BaAu2SnSb [I-4m2], (100) surface, 4.7 Å film by HSE (remark: doubtful: it includes the strain energy of another functional's geometry) -> E_surf 0.55 J/m2
Li12Bi3Sb [Imm2, no. 44] by GGA-PBEsol -> hole effective mass mh* harmonically averaged over directions 0.285 mₑ, Li3Bi–Li3Sb mixing energy (P63/mmc endmembers as reference) 0.827 meV/atom
(1 0 0) YB surface [Cmcm, no. 63], 8.8 Å film by r2SCAN+D3(BJ) -> calculated electronic band gap 0.00 eV
RbSc5Te4Se4 [Cm] by SOGGA (remark: doubtful) -> CBM effective mass 0.52 mₑ
ZrTi4VN6 [P1, no. 1], neutral v_N center (next to 3 Ti, 2 V and 1 Zr), 36-atom cell by r²SCAN -> D(E) averaged from about 0.4 eV below to about 0.4 eV above EF 0.438 states/eV per atom
Hf5C4N, (100)-cut slab, about 11 Å thick ({310} on the underlying cubic axes) by HSE -> calculated electronic band gap 0.00 eV
Y2IrIn [P4/mmm, no. 123] by MS0 -> D(E) averaged from about 0.4 eV below to about 0.4 eV above EF 0.529 states/eV per atom
TiSnS2Se2 [P3m1, no. 156], neutral V_Ti center (site 2 of 2), 48-atom cell by r2SCAN+D3(BJ) (remark: doubtful: the cell, or its vacuum, may be too small for this result) -> mean radial displacement of the defect's first coordination shell (positive outward) 0.226 Å, largest atomic shift in the host crystal 0.572 Å
(11-20) KCaSbI6 surface [P312, no. 149], 15.7 Å film by HSE -> E_surf 0.13 J/m2
(0 1 0) Al2O3 surface [P21/c, no. 14], 18.0 Å film by mBEEF -> electron affinity (EA) 3.73 eV; vs expt.: Al2O3 (phase not stated): electron affinity = 1.92 eV
PdNi6 [R-3m], (11-20) surface, 5.0 Å film by GGA-PBEsol -> mean nearest-neighbor separation 2.380 Å, geometric slab thickness excluding atomic radii 4.226 Å, minimum nearest-neighbour distance 2.344 Å
Sr2PdIn2Sn4 [I4/mmm], (101) surface, 5.7 Å film by HSE -> calculated electronic band gap 0.00 eV
Y3PdZn2 [P4/mmm, no. 123], neutral N_i center, 24-atom cell, from the pure elements by HSE (remark: doubtful: it includes the strain energy of another functional's geometry) -> formation energy -1.65 eV
Zn3Ga5 [R-3m, no. 166], Cd_Zn center, 1 in 12 by HSE (remark: doubtful: it includes the strain energy of another functional's geometry) -> ΔE_sub 0.16 eV
HfPt4Se10 [P-3m1, no. 164], neutral Se_i center, 45-atom cell, from the pure elements by MACE-MPA-0 (machine-learned potential) (remark: doubtful: it includes the strain energy of another functional's geometry) -> formation energy 1.92 eV
Au2Ag7InSn2 [P3m1, no. 156], neutral V_In center, 48-atom cell, from the pure elements by HSE (remark: doubtful: it includes the strain energy of another functional's geometry) -> formation energy 0.10 eV
ZrCuGa [Pnma, no. 62], Li_Cu center, 1 in 8 by r²SCAN -> D(E) averaged from about 0.4 eV below to about 0.4 eV above EF 0.630 states/eV per atom
Cu8In3Sn [Cm, no. 8], neutral V_In center (next to 12 Cu and 4 In), 36-atom cell by GGA-PBEsol -> mean radial displacement of the defect's first coordination shell (positive outward) -0.087 Å, largest atomic shift in the host crystal 0.838 Å
(10-10) Y3PdAl3Si2 surface [P-62m, no. 189], 17.8 Å film by HSE -> electron work function 2.85 eV
La2RuNi3Si4 [P-4m2], neutral La vacancy, 30-atom cell by BEEF-vdW -> D(E) averaged from about 0.4 eV below to about 0.4 eV above EF 0.501 states/eV per atom
(1 0 1) CaY2As2 surface [P4/mbm, no. 127], 10.5 Å film by HLE17 -> D(E) averaged from about 0.2 eV below to about 0.2 eV above EF 0.470 states/eV per atom
CaZnIn [Pnma, no. 62], neutral In_Zn center, 24-atom cell, from the pure elements by r²SCAN -> formation energy -0.24 eV
(10-10) Y3IrPd2Al3 surface [P-62m, no. 189], 6.0 Å film by DFT-LDA -> calculated electronic band gap 0.00 eV
CsRbIn2Br4 [C2] by r²SCAN -> mass per unit volume 3.927 g/cc, mean nearest-neighbor separation 3.088 Å, cell parameter a 10.35 Å, length of lattice vector b 9.355 Å, c-axis length 8.203 Å, β (conventional cell) 125.2 °
Sc2Pd [Fd-3m, no. 227], Co_Pd center, 1 in 8 by PET-OMat-S (machine-learned potential) -> ΔE_sub 1.24 eV
(1 0 0) CaRhBi surface [Pnma, no. 62], 7.3 Å film by r²SCAN -> electron work function 3.87 eV
PdPt3Te3Se5 [R3, no. 146] by GGA-PBEsol (remark: doubtful: differences from other cells or methods may come from unequal k-meshes, smearings or other settings) -> K0 113 GPa
ordered HfS0.5Se1.5 [Pmn21, no. 31], ultrathin sheet, 1 layer by mTASK -> CBM effective mass 0.39 mₑ
TaMo3S4Se4, P_S center (site 2 of 4) in a sheet, 1 in 12 by GGA-PBEsol -> ΔE_sub 1.84 eV
Ca2Ir3Si [R-3m, no. 166], neutral H_i center, 24-atom cell by optB86b-vdW -> D(E) averaged from about 0.4 eV below to about 0.4 eV above EF 0.599 states/eV per atom
Y4HfN5 [I4/m], P substituting for N (next to 2 Hf and 4 Y), 1 in 15 by MACE-MPA-0 (machine-learned potential) -> ΔE_sub 2.10 eV
La3Si2N3O4 [I-4m2, no. 119], neutral Cu_i center, 60-atom cell by HSE -> calculated width of the largest electronic gap close to EF 2.095 eV, calculated E_gap (HOMO-LUMO) 0.000 eV